Computed values

formula & symmetry & theory & electronic DOS in a window of about ±0.2 eV centered on the Fermi energy [states/eV per atom] \\
\hline
Ti$_3$MoC$_4$ & R$\bar{3}$m & r²SCAN-L & 0.287 \\